Computed values

Experiment gives ZnTe (F-43m) a surface energy of 0.56 J/m² ((110) face, fracture energy, fracture experiments).
Q: What does r2SCAN give for the (211) surface of zinc-blende ZnTe?
A: The specific surface energy is 0.48 J m⁻².

Task: estimate the r2SCAN result for the (10$\bar{1}$2) surface of CoAs$_{2}$O$_{6}$ in P$\bar{3}$1m.
Answer: specific surface energy 0.84 J m⁻²

Task: estimate the r2SCAN+U result for the trigonal PrCrTeO6 (10-13) surface in P-31c (remark: may be polar).
Answer: specific surface energy 1.32 J m⁻²

Task: estimate the r2SCAN result for the (100) surface of CuAu-I ordered In$_{0.5}$Ga$_{0.5}$As in P$\bar{4}$m2.
Answer: specific surface energy 0.62 J m⁻²

Q: What does r2SCAN give for the (31$\bar{2}$) surface of Cr$_{5}$Se$_{6}$S$_{2}$ in C2/m?
A: The specific surface energy is 0.55 J m⁻².

Q: What does r2SCAN give for the (110) surface of CuHg$_{2}$BS$_{4}$ in I$\bar{4}$?
A: The specific surface energy is 0.34 J m⁻².

Task: estimate the r2SCAN result for the (100) surface of Ba3Al10TiO20 in C2/m.
Answer: specific surface energy 1.30 J m⁻²

Q: What does r2SCAN give for the (10-10) surface of 4H-ZnS in P63mc?
A: The specific surface energy is 0.64 J m⁻².

Task: estimate the r2SCAN result for the (101) surface of Al$_{2}$CS in I$\bar{4}$2d (remark: may be polar).
Answer: specific surface energy 1.83 J m⁻²

Task: estimate the r2SCAN result for the (101) surface of Ti$_{4}$TaC$_{4}$ in C2/m.
Answer: specific surface energy 2.15 J m⁻²

Task: estimate the r2SCAN+rVV10 result for the (10$\bar{1}$2) surface of Bi$_{3}$OTe$_{3}$ in P6$_{3}$/m.
Answer: specific surface energy 0.36 J m⁻²

Q: What does r2SCAN give for the (105) surface of UIr$_{2}$Si$_{2}$ in I4/mmm?
A: The specific surface energy is 1.89 J m⁻².